Crystal; Symmetry; Method; Result
Ba6Ge5N2; Pmmn; r2SCAN; "shear modulus G 23.2 GPa; tensile modulus 58.2 GPa; Poisson's ratio ν 0.25; D_calc 5.27 g/cm^3; bulk modulus 39.5 GPa; A_U 0.23"
Ba2Mn(OH)6; P2_1/c; r²SCAN+U shifted to the HSE06 gap; "static refractive index n(0) 1.72; clamped-ion dielectric permittivity ε(∞) 2.97; optical constant n at 589 nm 1.74; static electronic birefringence 0.008; birefringence value (Δn) at λ = 589 nm 0.009; reciprocal dispersive power 48"
Zn7GaAl4; P-3m1; r2SCAN; "interband imaginary permittivity ε″ at 3 eV 10; interband imaginary permittivity ε″ at 5 eV 1.5"
CuIn2Se3I; Cm; r²SCAN+rVV10; conduction-band effective mass 0.15 mₑ
C16H10CrO6S; P21/m; HSE06; "theoretical direct gap E_g^dir 2.82 eV; theoretical band gap with SOC 2.82 eV"
Ni4AgZn5; P4/mmm; r2SCAN; ρλ along the worst axis 11.9 ×10⁻¹⁶ Ω m²
CaPd3As; Imma; r2SCAN; ρλ along the worst axis 24.9 ×10⁻¹⁶ Ω m²
Cs3Mn2O4; P21/c; HSE06; theoretical direct gap E_g^dir 2.70 eV